DFT results

atomic Cl adsorbed on TiN(111), with a full layer of F in the places of the next N, coverage of 1.08 × 10¹⁴ cm⁻² by rev-vdW-DF2 (remark: an idealized termination; a bond of the surface opens) => shortest bond from adsorbate Cl to surface Ti 2.47 Å
HCl adsorbed on bare rutile-phase TiO2(110), coverage 0.87 per nm², reacted: split into Cl (on Ti) and H (on O), 1 Cl-H bond opened by r2SCAN+rVV10 => shortest bond from adsorbate Cl to surface Ti 2.27 Å, shortest bond from adsorbate H to surface O 0.97 Å, shortest O-H···Cl hydrogen bond length, from surface H to acceptor Cl 2.43 Å